First-principles data

* bare (110) face of NiAl, C atom (bonded to 2 O and C, and to Ni of the surface) of intact adsorbed CF3COOH, surface coverage 1.08 nm⁻²: r2SCAN+rVV10 shortest C–O bond length 1.35 Å, d_max(C–O) 1.56 Å, r(C-C) 1.53 Å, C–Ni(surf) bond length 1.96 Å, vertical position with respect to the top non-H surface atom prior to adsorption 1.7 Å